formula & symmetry & measured & functional & result \\
\hline
Hf$_4$N$_5$ & C2/m & - & r2SCAN & D$_{calc}$ 11.35 g/cc; formation energy ΔE$_{cp}$ relative to the most competing phases -12 meV per atom; cohesive energy (E$_{coh}$) 7.39 eV atom⁻¹; electronic DOS g(E$_F$) 0.18 per eV per atom \\
barium tantalum oxynitride & Pmc2$_1$ & - & r2SCAN & D$_{calc}$ 8.56 g/cc; formation energy ΔE$_{cp}$ relative to the most competing phases 6 meV per atom; cohesive energy (E$_{coh}$) 6.75 eV atom⁻¹ \\
CeCs$_2$I$_6$ & Fm$\bar{3}$m & - & r2SCAN+rVV10 & D$_{calc}$ 4.70 g/cc; formation energy ΔE$_{cp}$ relative to the most competing phases -12 meV per atom; cohesive energy (E$_{coh}$) 3.20 eV atom⁻¹ \\
AsPt$_3$Sr & P4mm & - & PBE & D$_{calc}$ 12.52 g/cc; formation energy ΔE$_{cp}$ relative to the most competing phases 6 meV per atom; cohesive energy (E$_{coh}$) 4.94 eV atom⁻¹; electronic DOS g(E$_F$) 0.67 per eV per atom \\
ordered K$_{0.75}$Li$_{0.25}$I & R3m & - & r2SCAN+rVV10 & D$_{calc}$ 3.13 g/cc; formation energy ΔE$_{cp}$ relative to the most competing phases 36 meV per atom; cohesive energy (E$_{coh}$) 2.85 eV atom⁻¹ \\
vanadium disulfide & P$\bar{3}$m1 & - & PBEsol & D$_{calc}$ 3.91 g/cc; electronic DOS g(E$_F$) 0.68 per eV per atom \\
As$_8$P$_6$Sr$_3$ & P2$_1$/c & - & r2SCAN+rVV10 & D$_{calc}$ 4.13 g/cc; formation energy ΔE$_{cp}$ relative to the most competing phases 53 meV per atom; cohesive energy (E$_{coh}$) 3.53 eV atom⁻¹ \\
BrFSn & Pnma & - & r2SCAN+rVV10 & D$_{calc}$ 4.47 g/cc; formation energy ΔE$_{cp}$ relative to the most competing phases 31 meV per atom; cohesive energy (E$_{coh}$) 3.57 eV atom⁻¹ \\
PbS$_2$Sn & Pmc2$_1$ & PbS2Sn (teallite, GeS type, Pnma): density = 6.501 g/cm³ (298 K, X-ray diffraction) & rev-vdW-DF2 & D$_{calc}$ 6.26 g/cc; formation energy ΔE$_{cp}$ relative to the most competing phases 22 meV per atom \\
sodium thiosulfate & Cm & Na2S2O3 (P21/c): density = 2.345 g/cm³ & r2SCAN+rVV10 & D$_{calc}$ 2.05 g/cc; formation energy ΔE$_{cp}$ relative to the most competing phases 83 meV per atom; cohesive energy (E$_{coh}$) 4.00 eV atom⁻¹ \\
Cu3TaTe3Se & R3m & - & r2SCAN & D$_{calc}$ 6.76 g/cc; formation energy ΔE$_{cp}$ relative to the most competing phases 2 meV per atom; cohesive energy (E$_{coh}$) 4.01 eV atom⁻¹ \\
CuGeSr & P6$_3$/mmc & - & r2SCAN & D$_{calc}$ 5.30 g/cc; formation energy ΔE$_{cp}$ relative to the most competing phases 18 meV per atom; cohesive energy (E$_{coh}$) 3.65 eV atom⁻¹; electronic DOS g(E$_F$) 0.74 per eV per atom \\
NaO$_2$Ta & P6$_3$/mmc & - & r2SCAN & D$_{calc}$ 9.05 g/cc; formation energy ΔE$_{cp}$ relative to the most competing phases 17 meV per atom; cohesive energy (E$_{coh}$) 6.12 eV atom⁻¹ \\
Ba2(IO3)(OH)3 & P31m & - & r2SCAN+rVV10 & D$_{calc}$ 5.10 g/cc; formation energy ΔE$_{cp}$ relative to the most competing phases 62 meV per atom; cohesive energy (E$_{coh}$) 4.19 eV atom⁻¹ \\
bismuth sulfobromide & P3m1 & BiSBr (Pnma): density = 6.83 g/cm³ (298 K, X-ray) & r2SCAN+D4 & D$_{calc}$ 5.88 g/cc; formation energy ΔE$_{cp}$ relative to the most competing phases 46 meV per atom \\
CaPb2F6 & P-62m & - & r2SCAN & D$_{calc}$ 7.38 g/cc; formation energy ΔE$_{cp}$ relative to the most competing phases 23 meV per atom; cohesive energy (E$_{coh}$) 4.54 eV atom⁻¹ \\
iridium monoboride & P$\bar{6}$m2 & - & r2SCAN+rVV10 & D$_{calc}$ 15.77 g/cc; formation energy ΔE$_{cp}$ relative to the most competing phases 30 meV per atom; cohesive energy (E$_{coh}$) 7.15 eV atom⁻¹; electronic DOS g(E$_F$) 0.41 per eV per atom \\
Br$_2$CdGeSe & Cmcm & - & r2SCAN & D$_{calc}$ 4.67 g/cc; formation energy ΔE$_{cp}$ relative to the most competing phases 72 meV per atom; cohesive energy (E$_{coh}$) 2.69 eV atom⁻¹ \\
P$_2$TeZr$_3$ & R$\bar{3}$m & - & PBEsol & D$_{calc}$ 6.48 g/cc; electronic DOS g(E$_F$) 0.42 per eV per atom \\
CdK$_4$Sb$_2$ & R$\bar{3}$m & - & r2SCAN+rVV10 & D$_{calc}$ 2.77 g/cc; formation energy ΔE$_{cp}$ relative to the most competing phases 34 meV per atom; cohesive energy (E$_{coh}$) 2.04 eV atom⁻¹ \\
Au$_2$Ge$_2$SrTh & P$\bar{3}$m1 & - & PBEsol & D$_{calc}$ 10.24 g/cc; electronic DOS g(E$_F$) 0.22 per eV per atom \\
N$_2$YZr & P4/mmm & - & r2SCAN & D$_{calc}$ 6.55 g/cc; formation energy ΔE$_{cp}$ relative to the most competing phases 60 meV per atom; cohesive energy (E$_{coh}$) 6.76 eV atom⁻¹; electronic DOS g(E$_F$) 0.21 per eV per atom \\
CeLaSi$_4$ & P6/mmm & - & PBE & D$_{calc}$ 5.24 g/cc; formation energy ΔE$_{cp}$ relative to the most competing phases 21 meV per atom; cohesive energy (E$_{coh}$) 5.11 eV atom⁻¹; electronic DOS g(E$_F$) 0.95 per eV per atom \\
FeLi$_3$MoO$_5$ & P$\bar{1}$ & - & r2SCAN+U & D$_{calc}$ 4.53 g/cc; formation energy ΔE$_{cp}$ relative to the most competing phases 20 meV per atom \\
Li4Sr3Ge2N6 & C2/m & - & r2SCAN & D$_{calc}$ 4.46 g/cc; formation energy ΔE$_{cp}$ relative to the most competing phases -14 meV per atom; cohesive energy (E$_{coh}$) 3.94 eV atom⁻¹ \\
ordered Sr$_{0.5}$Ca$_{0.5}$H & R$\bar{3}$m & - & r2SCAN & D$_{calc}$ 2.60 g/cc; formation energy ΔE$_{cp}$ relative to the most competing phases 262 meV per atom; cohesive energy (E$_{coh}$) 2.38 eV atom⁻¹; electronic DOS g(E$_F$) 0.19 per eV per atom \\
TlLaO2 & R-3m & - & r2SCAN & D$_{calc}$ 8.08 g/cc; formation energy ΔE$_{cp}$ relative to the most competing phases 112 meV per atom; cohesive energy (E$_{coh}$) 5.36 eV atom⁻¹ \\
CdZn(CO3)2 & R-3 & - & r2SCAN & D$_{calc}$ 4.77 g/cc; cohesive energy (E$_{coh}$) 5.02 eV atom⁻¹ \\
H$_6$IrK$_2$ & Fm$\bar{3}$m & - & r2SCAN & D$_{calc}$ 3.35 g/cc; cohesive energy (E$_{coh}$) 2.77 eV atom⁻¹ \\
Al$_3$Ga$_2$Sc & P4/mmm & - & PBEsol & D$_{calc}$ 4.43 g/cc; electronic DOS g(E$_F$) 0.46 per eV per atom \\
Cu2BeZn & P4/mmm & - & PBE & D$_{calc}$ 7.36 g/cc; formation energy ΔE$_{cp}$ relative to the most competing phases 11 meV per atom; cohesive energy (E$_{coh}$) 3.07 eV atom⁻¹; electronic DOS g(E$_F$) 0.25 per eV per atom \\
tricadmium silicate & P$\bar{4}$3m & - & r2SCAN & D$_{calc}$ 6.35 g/cc; cohesive energy (E$_{coh}$) 4.23 eV atom⁻¹ \\